DFT results

* CHCCH* → CHC* + CH* on Ru(10$\bar{1}$1): harmonic transition-state theory on rev-vdW-DF2 (remark: this method missed its lab check on barriers; no saddle, as the path falls straight to the products) log₁₀ of the forward rate constant k$_f$ (s⁻¹) at 200 °C 5.1, log₁₀ of the forward rate constant k$_f$ (s⁻¹) at 300 °C 6.5, log₁₀ of the forward rate constant k$_f$ (s⁻¹) at 400 °C 7.5, log10 of the reverse rate constant in s⁻¹ at 300 °C, per site at unit coverages -0.6
* elementary step CH$_2$CHCHCH$_2$O* + O* → CH$_2$CHCHCHO* + OH* on Ir(211): harmonic transition-state theory on rev-vdW-DF2 (remark: this method missed its lab check on barriers) base-10 logarithm of the per-site forward rate constant in s⁻¹ at 200 °C and unit coverages -9.6, base-10 logarithm of the per-site forward rate constant in s⁻¹ at 300 °C and unit coverages -5.7, base-10 logarithm of the per-site forward rate constant in s⁻¹ at 400 °C and unit coverages -2.9, log10 of the reverse rate constant in s⁻¹ at 300 °C, per site at unit coverages -9.6
* reaction Al(CH3CH(CH2)CH3)(Me-amd)* → Al(Me-amd)* + CH3CH(CH2)CH3* on Al-terminated θ-CuAl2(001), Me-amd: N,N'-dimethylacetamidinate: harmonic transition-state theory on RPBE//rev-vdW-DF2 log₁₀ of the forward rate constant k$_f$ (s⁻¹) at 200 °C 4.1, log₁₀ of the forward rate constant k$_f$ (s⁻¹) at 300 °C 5.6, log₁₀ of the forward rate constant k$_f$ (s⁻¹) at 400 °C 6.6, log10 of the reverse rate constant in s⁻¹ at 300 °C, per site at unit coverages 7.2
* the reaction AlH2I* → AlHI* + H* on Al-terminated Al3Ti(110): harmonic transition-state theory on optB88-vdW//rev-vdW-DF2 (remark: the same calculation in rev-vdW-DF2 missed its lab check on barriers) log₁₀ of the forward rate constant k$_f$ (s⁻¹) at 200 °C 9.4, log₁₀ of the forward rate constant k$_f$ (s⁻¹) at 300 °C 10.1, log₁₀ of the forward rate constant k$_f$ (s⁻¹) at 400 °C 10.6, log10 of the reverse rate constant in s⁻¹ at 300 °C, per site at unit coverages 10.6, log10 of the reactive sticking probability at 300 °C 0.0
* the reaction SiHCH2CHCH2* → SiCH2CHCH2* + H* on Ni-terminated δ-Ni2Si(100) (axes b < a < c): harmonic transition-state theory on r2SCAN+rVV10//rev-vdW-DF2 (remark: the same calculation in rev-vdW-DF2 missed its lab check on barriers) log₁₀ of the forward rate constant k$_f$ (s⁻¹) at 200 °C 11.0, log₁₀ of the forward rate constant k$_f$ (s⁻¹) at 300 °C 11.5, log₁₀ of the forward rate constant k$_f$ (s⁻¹) at 400 °C 11.9, log10 of the reverse rate constant in s⁻¹ at 300 °C, per site at unit coverages 9.8
* decomposition of surface-bound Al(CH$_3$)I$_2$ to surface-bound Al(CH$_3$)I and iodine adatom on Mo(111): harmonic transition-state theory on r2SCAN+rVV10//rev-vdW-DF2 (remark: the same calculation in rev-vdW-DF2 missed its lab check on barriers) log₁₀ of the forward rate constant k$_f$ (s⁻¹) at 200 °C 11.2, log₁₀ of the forward rate constant k$_f$ (s⁻¹) at 300 °C 11.4, log₁₀ of the forward rate constant k$_f$ (s⁻¹) at 400 °C 11.5, log10 of the reverse rate constant in s⁻¹ at 300 °C, per site at unit coverages 5.5, log10 of the reactive sticking probability at 300 °C 0.0
* the reaction Al(CH3)* + H* → Al* + CH4* on Al/Rh-terminated RhAl(110): harmonic transition-state theory on optB88-vdW//rev-vdW-DF2 (remark: the same calculation in rev-vdW-DF2 missed its lab check on barriers) base-10 logarithm of the per-site forward rate constant in s⁻¹ at 200 °C and unit coverages -7.8, base-10 logarithm of the per-site forward rate constant in s⁻¹ at 300 °C and unit coverages -4.2, base-10 logarithm of the per-site forward rate constant in s⁻¹ at 400 °C and unit coverages -1.7, log10 of the reverse rate constant in s⁻¹ at 300 °C, per site at unit coverages 0.8
* the reaction AlF* + H* → Al* + HF* on Al/Ir-terminated IrAl(110): harmonic transition-state theory on optB88-vdW//rev-vdW-DF2 (remark: the same calculation in rev-vdW-DF2 missed its lab check on barriers; no saddle was found on the path) base-10 logarithm of the per-site forward rate constant in s⁻¹ at 200 °C and unit coverages -15.4, base-10 logarithm of the per-site forward rate constant in s⁻¹ at 300 °C and unit coverages -10.4, base-10 logarithm of the per-site forward rate constant in s⁻¹ at 400 °C and unit coverages -6.8
* *SiCl$_3$N(C(CH$_3$)(NCH$_3$))(CH$_3$) → *SiCl$_2$N(C(CH$_3$)(NCH$_3$))(CH$_3$) + *Cl on CoSi(100) (Co/Si-term.): harmonic transition-state theory on rev-vdW-DF2 (remark: this method missed its lab check on barriers; a lower, chelated state may have been missed; DFT didn't follow the whole path) log₁₀ of the forward rate constant k$_f$ (s⁻¹) at 200 °C 10.2, log₁₀ of the forward rate constant k$_f$ (s⁻¹) at 300 °C 10.5, log₁₀ of the forward rate constant k$_f$ (s⁻¹) at 400 °C 10.8
* *CH$_3$OH → *CH$_3$O + *H on CO*-precovered Rh(111), 6.0 CO* nm⁻², periodic surface cell of 1.01 square nanometres: harmonic transition-state theory on rev-vdW-DF2 (remark: this method missed its lab check on clean surfaces' barriers) log₁₀ of the forward rate constant k$_f$ (s⁻¹) at 200 °C 2.9, log₁₀ of the forward rate constant k$_f$ (s⁻¹) at 300 °C 4.8, log₁₀ of the forward rate constant k$_f$ (s⁻¹) at 400 °C 6.1, log10 of the reverse rate constant in s⁻¹ at 300 °C, per site at unit coverages 4.0
* the reaction SiBr3I* → SiBr2I* + Br* on Si-terminated TaSi2(10-12): harmonic transition-state theory on rev-vdW-DF2 (remark: this method missed its lab check on barriers) log₁₀ of the forward rate constant k$_f$ (s⁻¹) at 200 °C 8.6, log₁₀ of the forward rate constant k$_f$ (s⁻¹) at 300 °C 9.3, log₁₀ of the forward rate constant k$_f$ (s⁻¹) at 400 °C 9.7, log10 of the reverse rate constant in s⁻¹ at 300 °C, per site at unit coverages -4.4, log10 of the reactive sticking probability at 300 °C -3.2
* elementary step MoO(NH$_2$)Cl* → MoOCl* + NH$_2$* on the Mo/N termination of β-Mo$_2$N(001): harmonic transition-state theory on r2SCAN+rVV10//rev-vdW-DF2 (remark: the same calculation in rev-vdW-DF2 missed its lab check on barriers) log₁₀ of the forward rate constant k$_f$ (s⁻¹) at 200 °C 5.6, log₁₀ of the forward rate constant k$_f$ (s⁻¹) at 300 °C 6.9, log₁₀ of the forward rate constant k$_f$ (s⁻¹) at 400 °C 7.8, log10 of the reverse rate constant in s⁻¹ at 300 °C, per site at unit coverages 7.8